Calculated properties

Within DFT-r2SCAN, TiRhCoIn (space group I-4m2) is found to have a density of states within about 0.4 eV of the Fermi level of 0.368 states/eV per atom and a largest spin moment on one atom of 1.548 μB. An aluminum dopant on a germanium site in SrRu2Ge2 (space group I4/mmm, tetragonal) (1 in 10) was studied in vdW-DF3-opt2, where its density of states within about 0.4 eV of the Fermi level equals 0.538 states/eV per atom. Within DFT-HSE06, a neutral Ta vacancy (site 4 of 4) in Hf3Ta4NbC8 (space group Cm) (48-atom cell) is found to have a density of states within about 0.4 eV of the Fermi level of 0.218 states/eV per atom. A neutral Co vacancy in Zr2CoNi9 (space group P4/mmm) (48-atom cell) was studied in DFT-r2SCAN, where its density of states within about 0.4 eV of the Fermi level equals 0.585 states/eV per atom, its spin polarisation near the Fermi level equals -64.31 %, its net spin moment of the cell equals 15.73 μB and its largest spin moment on one atom equals 2.249 μB. Within DFT-r2SCAN, an iron dopant on an aluminum site (next to 6 Al, 1 Co, 1 Cu and 3 Rh) in RhCoCu2Al6 (space group P3m1, trigonal) (1 in 18) is found to have a density of states within about 0.4 eV of the Fermi level of 0.359 states/eV per atom, a spin polarisation near the Fermi level of -7.42 %, a net spin moment of the cell of 4.317 μB and a largest spin moment on one atom of 3.354 μB. Ca2TiPt3Si4 (space group P-4m2, tetragonal) was studied in TM, where its density of states within about 0.4 eV of the Fermi level equals 0.472 states/eV per atom. Within DFT (LDA), Hf6MnSn2 (space group P-62m) is found to have a density of states within about 0.4 eV of the Fermi level of 0.909 states/eV per atom. Within DFT-r2SCAN, a neutral germanium self-interstitial in La2Pd3Ge5 (space group C2/c, monoclinic) (40-atom cell) is found to have a density of states within about 0.4 eV of the Fermi level of 0.333 states/eV per atom.